According to DFT (r2SCAN), CrGaMnCoN₄ (Amm2, #38) has a largest site-resolved magnetic moment of 3.30 Bohr magnetons, a magnetization of 0.00 T and a magnitude of the spin polarization at the Fermi level of 0.00 %.

At the DFT (r2SCAN) level, the (11-1) surface of SrCeBiAuO6 (Pm) shows a surface formation energy of 0.87 J m⁻².

According to hybrid DFT (HSE06), orthorhombic CeBaO₃ (Pnma, #62) has a decomposition energy per O₂ released of 7.20 eV per molecule and a mass loss as O₂ in the first decomposition step of 1.2 %.

At the hybrid DFT (HSE06) level, Y5AsP3 (Cmcm) shows a total magnetic moment per atom of 0.00 μB/atom.

At the hybrid DFT (HSE06) level, YKGe (Pnma, #62) shows a calculated band gap E_g of 1.46 eV.

At the r2SCAN+rVV10 level, Sn₂Cu₃O₅ (P2₁/c, #14) shows a total magnetic moment per atom of 0.00 μB/atom.

According to DFT (r2SCAN), Ti₃H₂Se₃ (P6̄2m, #189) has a V/N of 13.4 Å³/atom.

At the DFT (r2SCAN) level, AlInAg₂O₄ (C2/c, #15) shows a calculated band gap E_g of 1.31 eV.

At the DFT (r2SCAN) level, the (211) surface of Cr6Co3NiSi2C2 (Ima2) shows a surface formation energy of 2.76 J m⁻².

According to DFT (r2SCAN), NaSbN₂(102) surface (I4̄2d, #122) (remark: may be polar) has a surface formation energy of 1.03 J m⁻².

At the DFT (r2SCAN) level, Al₃C₂N (R3̄m, #166) shows a total magnetic moment per atom of 0.00 μB/atom.

According to r2SCAN+rVV10, SiTeS₄ (C2/m, #12) has a total magnetic moment per atom of 0.00 μB/atom.

According to r2SCAN+rVV10, W₂ZrO₇ (Pc, #7) has a density ρ of 8.24 g/cm³, a decomposition energy (negative if stable) of 50 meV per atom, a cohesive energy E_c of 6.95 eV/atom and a DOS at E_F of 0.12 per eV per atom.

Experimentally, Ga2CuO4 (Fd-3m) has a formation enthalpy of -1228 kJ/mol (298 K). According to r2SCAN+U, Ga₂CuO₄ (I4₁/amd, #141) has a formation energy from the elements of -1.74 eV/atom.

At the r2SCAN+U level, Li3Fe2SbO6 (Cm) shows a bulk modulus B of 107 GPa.

At the DFT (r2SCAN) level, In₂CdS₄ (Fd3̄m, #227) shows a formation energy from the elements of -0.81 eV/atom.

At the DFT (r2SCAN) level, MoNbZrN₅ (P2₁, #4) shows a V/N of 13.4 Å³/atom.

According to DFT (r2SCAN), ZrMo2O5 (P1) has a V/N of 11.9 Å³/atom.

At the DFT (r2SCAN) level, ZnGeSiO5 (P1) shows a total magnetic moment per atom of 0.00 μB/atom.

At the r2SCAN+U level, the (001) surface of MnFe2O4 (P4122) shows a surface formation energy of 1.06 J m⁻².

According to DFT (r2SCAN), AlGaAg₂O₄ (Pc, #7) has a total magnetic moment per atom of 0.00 μB/atom.

Experiment gives Sc2O3 (Ia-3) a formation enthalpy of -1908.7 kJ/mol (298 K). At the r2SCAN+U level, Sc2O3 (Immm) (no spin) shows a formation energy from the elements of -3.87 eV/atom.

Measurements on P4O10 (hexagonal, R3c) find a formation enthalpy of -2984 kJ/mol (298.15 K, relative to white P). According to DFT (r2SCAN), P₄O₁₀ (I4̄3m, #217) has a formation energy from the elements of -2.08 eV/atom.

At the r2SCAN+rVV10 level, BiSn₂Nb (C2/m, #12) shows a total magnetic moment per atom of 0.00 μB/atom.

At the r2SCAN+rVV10 level, Zn3O2Se (P1) shows a calculated band gap E_g of 0.68 eV.

At the r2SCAN+U level, Rh₅InFe₆O₁₈ (P3̄1m, #162) shows a magnetisation with non-collinear order allowed of 0.00 T and a net moment per magnetic atom from an unconstrained noncollinear calculation of 0.00 Bohr magnetons.

Measurements on SnO (P4/nmm) find a smallest direct gap of 2.27 eV and a band gap of 0.7 eV (indirect, approximate). According to hybrid DFT (HSE06), SnO (P21/c) has a calculated min. direct gap of 1.72 eV and a calculated band gap including spin-orbit coupling of 1.72 eV.

At the DFT (r2SCAN) level, Sr2In3N2 (P21/m) shows a formation energy from the elements of -0.54 eV/atom.

According to DFT (r2SCAN), Nb4In5Sn3 (Amm2) has a V/N of 24.4 Å³/atom.

According to DFT (r2SCAN), GaSmRbH₇ (P1̄, #2) has a density ρ of 3.50 g/cm³ and a decomposition energy (negative if stable) of 44 meV per atom.

At the DFT (r2SCAN) level, Sc2Ag3Ge3 (P4/mmm) shows a density ρ of 7.26 g/cm³, a decomposition energy (negative if stable) of 232 meV per atom, a cohesive energy E_c of 3.76 eV/atom and a DOS at E_F of 0.39 per eV per atom.

According to HSE06+D3, Ir₂SnO₇ (C2/c, #15) (remark: the magnetic order is undecided) has a total magnetic moment per atom of 0.00 μB/atom.